Calculated properties

Calculations on AlIn3NSb3 (Amm2) (shear strain of +1.5% between the [010] and [001] directions) with HSE06 yield an electronic density of states near the Fermi level (within about 0.2 eV) of 0.148 states/eV per atom, a strain energy Es of 0.629 meV per atom and a shear stress component of 0.463 GPa.
Calculations on SnIn5 (C2) with GGA-PBEsol yield an electronic density of states near the Fermi level (within about 0.2 eV) of 0.474 states/eV per atom, a ħω_p (directional average) of 8.954 eV and a ρ × λ (directional average) of 8.121 10⁻¹⁶ Ω m².
Calculations on ScTiInAl (I4/mmm) with r²SCAN yield an electronic density of states near the Fermi level (within about 0.2 eV) of 0.416 states/eV per atom, a spin polarization near the Fermi level of 31.39 % and a largest on-site spin moment of 1.269 Bohr magnetons.
Calculations on CuNiRu (P4mm) with HSE06 (remark: doubtful: it relaxed to a cell whose proportions differ from the given one's by over 8%) yield an electronic density of states near the Fermi level (within about 0.2 eV) of 0.365 states/eV per atom, a spin polarization near the Fermi level of -27.40 % and a largest on-site spin moment of 1.894 Bohr magnetons.
With optB88-vdW, we obtain for ZnLaSi (I41md) an electronic density of states near the Fermi level (within about 0.2 eV) of 0.742 states/eV per atom.
Calculations on CrB-type VB (biaxially strained by +2.4% in the (100) plane) with optB88-vdW yield an electronic density of states near the Fermi level (within about 0.2 eV) of 0.341 states/eV per atom, an avg. Fermi velocity vF of 3.788 10⁵ m/s, a strain energy Es of 19.23 meV per atom and a direction-averaged in-plane stress σip (positive for tension) of 13.46 GPa.
With r2SCAN+rVV10, we obtain for Al3RhRu4Ti2 (P4mm) an electronic density of states near the Fermi level (within about 0.2 eV) of 0.442 states/eV per atom.
With r2SCAN+SOC, we obtain for Cd2B (P-3m1) (in the Mg2B lattice) an electronic density of states near the Fermi level (within about 0.2 eV) of 0.281 states/eV per atom.